Formula, Symmetry, Theory, Minimum plasma frequency over all directions [eV], Maximum plasma frequency over all directions [eV], Square root of the Fermi-surface average of v_F² [10⁵ m/s], Resistivity–mean free path product [10⁻¹⁶ Ω m²], (ρλ)_min (best transport axis) [10⁻¹⁶ Ω m²], Resistivity–mean free path product along the least favorable axis [10⁻¹⁶ Ω m²]
LaPt2Si, Cmcm, r²SCAN, 4.18, 4.57, 5.01, 13.8, 12.6, 14.9
Pt5Cu4Sb, P-1, r²SCAN, 4.50, 6.26, 6.56, 12.3, 9.1, 15.6